Calculated properties

At the r²SCAN molecular dynamics level, the recoil ejection of Hf from the surface of hydroxylated monoclinic HfO2(-111) (2.3 terminal and 2.3 bridging OH per nm²) with OH replaced by Cl at 3.1 per nm² (kick along the outward normal to the Hf atom, which has 5 Hf-O and 2 Hf-Cl bonds to the surface and lies 1.83 Å below the highest atom, 1.31 nm² cell at 0 K, one trajectory after a recoil of 20.13 eV, the departing fragment being the kicked atoms with any ligands that hung on them, less any that have broken away) shows a local magnetic moment of the ejected fragment (atomic spheres) at 11.8 fs of 0.00 μB, a local magnetic moment of the ejected fragment (atomic spheres) at 23.8 fs of 0.00 μB, a local magnetic moment of the ejected fragment (atomic spheres) at 37.3 fs of 0.00 μB, a local magnetic moment of the ejected fragment (atomic spheres) at 53.8 fs of 0.00 μB, a local magnetic moment of the ejected fragment (atomic spheres) at 74.8 fs of 0.00 μB and a local magnetic moment of the ejected fragment (atomic spheres) at 104.8 fs of 0.00 μB.